First-principles data

- hydroxylated α-Al2O3 (0001) facet with bridge-bonded OH at a surface concentration of 15.3/nm², C atom (in a molecule with no bond to the surface; bonded to O and 3 C; one of 4 alike) of intact adsorbed Hf(OtBu)4, surface coverage 0.73 nm⁻²: r2SCAN+rVV10 bond length C-O 1.41 Å, bond length C-C 1.53 Å, height above the adsorbate-free surface's top heavy atom 4.0 Å
- Si(100)-(2×1):H with one H bonded to each Si of every dimer, band of the wag of H bonded to two B (mixed with the bend of BH bonded to B and Si; wag of BH2 bonded to B; the higher in wavenumber of 2 such; one mode per cell) at the reacting site after the step Si-H* + B2H6 → Si-B2H5* + H2, cell area 1.2 nm²: PBEsol (remark: not checked against measurements; the product may have lower forms) infrared intensity (per cell, field normal to the surface) 0.2 km/mol
- Ni(CH2CHCH2)2* → Ni(CH2CHCH2)(CH2CHCH)* + H* on the Ni/Si-terminated NiSi(010) surface (lattice parameters b < a < c): optB88-vdW//rev-vdW-DF2 (remark: this method puts whole depositions too far uphill) reaction energy (each species adsorbed separately) -0.11 eV
- C-type yttrium oxide, pair made of Al replacing Y and Hf replacing Y, lowest-energy structure taken separately for each charge: HSE06 (remark: the supercell may bias an open shell's anisotropy; unreliable, as a carrier is only weakly bound; not checked against measurements) lowest principal value of the elastic dipole (positive if it expands the crystal) (charge 0) -21.7 eV, middle principal value of the elastic dipole (positive if it expands the crystal) (charge 0) -8.8 eV, highest principal value of the elastic dipole (positive if it expands the crystal) (charge 0) -6.7 eV